Simulation summary

MnBPO4(OH)2 (space group P3221) by r²SCAN+U => electron density of states mass 0.35 m_e, effective density of conduction states at 300 K 5.3e+18 per cm³, distance to the next conduction band of its spin 0.50 eV, distance to the conduction bottom of the other spin 0.10 eV, hole mass 39 m_e, hole density of states mass 11 m_e
Am3CmV4O16 (space group C222) by r2SCAN meta-GGA => electron density of states mass 16 m_e, effective density of conduction states at 300 K 1.5e+21 per cm³, distance to the next conduction band of its spin 0.00 eV, distance to the conduction bottom of the other spin 0.03 eV, hole mass 28 m_e, hole density of states mass 12 m_e
Sr2Co2O5 (space group C2) by r²SCAN+U => electron density of states mass 22 m_e, effective density of conduction states at 300 K 2.5e+21 per cm³, distance to the next conduction band of its spin 0.05 eV, hole mass 3.2 m_e, hole density of states mass 4.4 m_e, effective density of valence states at 300 K 2.3e+20 per cm³
Li3Mg2SbS6 (space group C2/m) by r2SCAN meta-GGA => electron density of states mass 1.4 m_e, effective density of conduction states at 300 K 4.3e+19 per cm³, distance to the next conduction band 2.95 eV, hole mass 1.0 m_e, hole density of states mass 3.3 m_e, effective density of valence states at 300 K 1.5e+20 per cm³